{"compound": "wurtzite GaN", "system": "point defect Re(Ga), charge 0, atom: Ga with 4 N at 1.95 to 1.99 Å, 5.0 Å from the defect", "method": "HSE06 ΔSCF on r²SCAN geometries", "remark": "such values missed their lab check, which had only other elements", "core-level Ga 2p binding-energy shift (relative to the perfect crystal) [eV]": 0.13}
{"compound": "amorphous mixed oxide of indium, gallium and zinc in the atomic proportions 1:4:1", "system": "Ga atom (with a share of the trapped electrons; neighbours O at 1.89, 1.94 and 1.95 Å; nearest metal Ga at 2.60 Å; 2.54 Å from the defect) at interstitial H (charge -1; as a hydroxyl; nearest metals Ga at 2.4 Å, Ga at 2.4 Å, Ga at 2.5 Å, In at 2.6 Å and Ga at 2.8 Å)", "method": "HSE06 ΔSCF on r²SCAN geometries", "remark": "not checked against measurements; a learned potential made the glass; metals trap two of the electrons, and in HSE06 such forms are almost never as stable as charge +1; includes a lasting rearrangement of the glass; without the cell's charged background, about 0.2 eV higher per unit of positive charge", "core-level Ga 2p binding-energy shift (relative to its element's mean in the defect-free film) [eV]": -0.22}
{"compound": "amorphous mixed oxide of indium, gallium and zinc in the atomic proportions 2:1:1", "system": "Ga atom (neighbours O at 1.82, 1.88, 1.91 and 1.94 Å; nearest metal Zn at 2.89 Å; 2.55 Å from the defect) at interstitial H (charge +1; as a hydroxyl; nearest metals In at 2.5 Å, In at 2.5 Å, Ga at 2.5 Å, Ga at 2.5 Å and In at 2.9 Å)", "method": "HSE06 ΔSCF on r²SCAN geometries", "remark": "not checked against measurements; a learned potential made the glass; without the cell's charged background, about 0.2 eV higher per unit of positive charge", "core-level Ga 2p binding-energy shift (relative to its element's mean in the defect-free film) [eV]": 0.82}
{"compound": "amorphous mixed oxide of indium, gallium and zinc in the atomic proportions 3:2:1", "system": "Ga atom (neighbours O at 1.82, 1.87 and 1.90 Å; H at 1.65 Å; nearest metal In at 3.23 Å; 1.65 Å from the defect) at an O vacancy holding two H (charge +2; as one H on metal and a hydroxyl; the missing O was bonded to 2 In, 1 Ga and 1 Zn; nearest metals Zn at 1.8 Å, Ga at 1.9 Å, In at 2.8 Å, In at 2.8 Å and In at 3.2 Å)", "method": "HSE06 ΔSCF on r²SCAN geometries", "remark": "not checked against measurements; a learned potential made the glass; without the cell's charged background, about 0.2 eV higher per unit of positive charge", "core-level Ga 2p binding-energy shift (relative to its element's mean in the defect-free film) [eV]": 0.32}
{"compound": "gallium zinc oxide (amorphous, 1 Ga per 1 Zn)", "system": "metal with a share of the trapped electrons at an O vacancy holding one H (charge -1; with two electrons trapped on metals)", "method": "LAK ΔSCF on r²SCAN geometries", "remark": "not checked against measurements; a learned potential made the glass; without the cell's charged background, about 0.2 eV higher per unit of positive charge; some sites include a lasting rearrangement of the glass", "core-level Ga 2p binding-energy shift (relative to its element's mean in the defect-free film, mean over 29 sites where that is Ga) [eV]": -0.54, "core-level Ga 2p binding-energy shift (relative to its element's mean in the defect-free film, lowest of 29 sites where that is Ga) [eV]": -1.18, "core-level Ga 2p binding-energy shift (relative to its element's mean in the defect-free film, highest of 29 sites where that is Ga) [eV]": 0.06, "core-level Ga 2p binding-energy shift (relative to its element's mean in the defect-free film, mean over the 6 sites where it's bonded to 2 O and 1 H) [eV]": -0.36, "core-level Ga 2p binding-energy shift (relative to its element's mean in the defect-free film, mean over the 21 sites where it's bonded to 3 O) [eV]": -0.60}
{"compound": "gallium zinc oxide (amorphous, 5 Ga per 1 Zn)", "system": "Ga atom (neighbours O at 1.83, 1.87 and 1.89 Å; H at 1.56 Å; nearest metal Ga at 3.01 Å; 1.56 Å from the defect) at an O vacancy with one H 3.9 Å away (charge +1; as H on metal; the missing O was bonded to 3 Ga; the metals nearest to the vacant site are Ga at 1.8 Å, Ga at 2.1 Å, Ga at 2.4 Å, Ga at 2.9 Å and Ga at 3.2 Å)", "method": "LAK ΔSCF on r²SCAN geometries", "remark": "not checked against measurements; a learned potential made the glass; without the cell's charged background, about 0.2 eV higher per unit of positive charge", "core-level Ga 2p binding-energy shift (relative to its element's mean in the defect-free film) [eV]": 0.08}
{"compound": "coherent epitaxial film of Al0.25Ga0.75N on the (0001) surface of GaN", "system": "Ga atom (bonded to 3 N at 1.94 Å; 2.0 Å from the defect's centre; 6.1 Å into the Al0.25Ga0.75N from the interface at the N face (000-1) of GaN) at an N vacancy (charge +1; 6.1 Å into the Al0.25Ga0.75N from the interface at the Ga face (0001) of GaN) in a stack", "method": "r²SCAN ΔSCF on HSE06 geometries", "remark": "atoms' shifts narrowly missed their lab check; one small model of the interface; the alloy is an ordered stand-in; includes this model's interface dipole", "core-level Ga 2p binding-energy shift (relative to the mean line inside the GaN without the defect) [eV]": 0.59}
{"compound": "gallium zinc oxide (amorphous, 1 Ga per 5 Zn)", "system": "Ga atom (with a share of the trapped electrons; neighbours O at 1.88, 1.88 and 1.95 Å; nearest metal Ga at 2.50 Å; 1.79 Å from the defect) at an O vacancy with one H 2.3 Å away (charge -1; as H on metal; the missing O was bonded to 2 Ga and 1 Zn; the metals nearest to the vacant site are Ga at 1.6 Å, Ga at 1.8 Å, Zn at 2.5 Å, Zn at 2.9 Å and Zn at 3.3 Å)", "method": "HSE06 ΔSCF on r²SCAN geometries", "remark": "not checked against measurements; a learned potential made the glass; metals trap two of the electrons, and in HSE06 such forms are almost never as stable as charge +1; without the cell's charged background, about 0.2 eV higher per unit of positive charge", "core-level Ga 2p binding-energy shift (relative to its element's mean in the defect-free film) [eV]": -0.42}